- single Si adatom on uncoated TaC(100): RPBE (remark: the same calculation in r2SCAN+rVV10 missed its lab check on barriers) hopping diffusion barrier in the easiest direction 0.576 eV
- Al monomer on Os(0001): PBEsol (remark: the same calculation in r2SCAN+rVV10 missed its lab check on barriers) hopping diffusion barrier in the easiest direction 0.246 eV
- isolated W adatom on Cu(111) under 3% biaxial compressive strain: PBEsol (remark: not checked against measurements) hopping diffusion barrier in the easiest direction 0.043 eV
- homoepitaxial V adatom on V(110): PBEsol (remark: the same calculation in r2SCAN+rVV10 missed its lab check on barriers; functionals disagree on its spin) hopping diffusion barrier in the easiest direction 0.128 eV
- a single Cu adatom on Mo(211): PBEsol (remark: the same calculation in r2SCAN+rVV10 missed its lab check on barriers) hopping diffusion barrier in the easiest direction 0.324 eV, hopping diffusion barrier in the second easiest direction 1.113 eV, barrier for exchange with a surface atom 1.655 eV
- isolated Co adatom on Ti(0001) under 1.5% biaxial compressive strain: r²SCAN+rVV10 (remark: not checked against measurements; functionals disagree on its spin) hopping diffusion barrier in the easiest direction 0.081 eV
- single Cu adatom on monolayer h-BN under 1.5% of biaxial tension: HSE06//r²SCAN+rVV10 (remark: the same calculation in r2SCAN+rVV10 missed its lab check on barriers) hopping diffusion barrier in the easiest direction 0.075 eV
- a single Si adatom on bare GaAs(110): rev-vdW-DF2 (remark: the same calculation in r2SCAN+rVV10 missed its lab check on barriers; the adatom is metastable, as it's lower once it enters or rearranges the surface) hopping diffusion barrier in the easiest direction 0.478 eV, hopping diffusion barrier in the second easiest direction 0.906 eV
- isolated Cu adatom on a 1T-PtS2 monolayer: PBEsol (remark: the same calculation in r2SCAN+rVV10 missed its lab check on barriers) hopping diffusion barrier in the easiest direction 0.228 eV
- individual Bi adatom on the (2×1) reconstruction of Si(100) with all dimer atoms singly Cl-terminated: r²SCAN+rVV10 (remark: this method missed its lab check on barriers; the adatom is metastable, as it's lower once it enters or rearranges the surface) hopping diffusion barrier in the easiest direction 0.035 eV, hopping diffusion barrier in the second easiest direction 0.050 eV
- isolated P adatom on a 1T-ZrS2 monolayer: HSE06//r²SCAN+rVV10 (remark: the same calculation in r2SCAN+rVV10 missed its lab check on barriers) hopping diffusion barrier in the easiest direction 0.370 eV
- individual Mo adatom on Ag(111) at +1.5% (tensile) in-plane biaxial strain: RPBE (remark: not checked against measurements) hopping diffusion barrier in the easiest direction 0.028 eV
- single Ru adatom on 0.25 ML I/Ru(0001): r²SCAN+rVV10 (remark: not checked against measurements; the search for paths was incomplete; functionals disagree on its spin; the slab's magnetism may be an artefact; the added element's arrangement is assumed) hopping diffusion barrier in the easiest direction 0.465 eV
- a single Au adatom on bare InP(110): r²SCAN+rVV10 (remark: this method missed its lab check on barriers) hopping diffusion barrier in the easiest direction 0.194 eV, hopping diffusion barrier in the second easiest direction 0.954 eV
- Nb monomer on Al(111): r²SCAN+rVV10 (remark: this method missed its lab check on barriers; functionals disagree on its spin) hopping diffusion barrier in the easiest direction 0.149 eV, barrier for exchange with a surface atom 0.693 eV
- Si monomer on Rh(110): PBEsol (remark: the same calculation in r2SCAN+rVV10 missed its lab check on barriers) hopping diffusion barrier in the easiest direction 0.267 eV, hopping diffusion barrier in the second easiest direction 1.497 eV, barrier for exchange with a surface atom 0.675 eV